Calculated properties

second transition state in the aqueous oxidation of the Si-Si bond of SiH3-SiH3 (a cluster model of silicon) by HO2⁻, no further explicit waters, etchant at 1 mol/L, multistep oxidation; at this point: Si-O forms and Si-O breaks
functional: B3LYP-D4/C-PCM
internuclear distance of the scissile Si–Si bond to the leaving group: 2.322 angstrom
imag. freq. (abs. value): 87 cm⁻¹
incipient Si–O bond length: 2.560 angstrom
angle of the bond being formed to the leaving-group bond: 63 deg

first transition state in the aqueous cleavage of the Si-Si bond of SiH(OSiH3)(SiH3)-SiH3 (a cluster model of silicon's native oxide) by OH⁻ with N(CH3)4⁺, 3 further explicit waters, etchant at 1 mol/L, its parts already together, associative path; at this point: Si-O forms and H transfer
functional: B3LYP-D4/C-PCM
internuclear distance of the scissile Si–Si bond to the leaving group: 2.341 angstrom
imag. freq. (abs. value): 484 cm⁻¹
incipient Si–O bond length: 2.566 angstrom
angle of the bond being formed to the leaving-group bond: 77 deg

TS1 for F⁻-induced cleavage of the Si-Si bond of the Si cluster model SiH2(SiH3)-SiH3 in water, 4 further explicit waters, etchant at 1 mol/L, associative path; at this point: Si-F forms
functional: B3LYP-D4/C-PCM
internuclear distance of the scissile Si–Si bond to the leaving group: 2.396 angstrom
imag. freq. (abs. value): 98 cm⁻¹
incipient Si–F bond length: 2.202 angstrom
angle of the bond being formed to the leaving-group bond: 179 deg

first reaction intermediate for F⁻(aq) cleaving the Si-Si bond of SiF3-SiH(SiH3)2 (a silicon cluster model), 3 further explicit waters, etchant at 1 mol/L, associative path; at this point: adduct
functional: B3LYP-D4/C-PCM
internuclear distance of the scissile Si–Si bond to the leaving group: 2.343 angstrom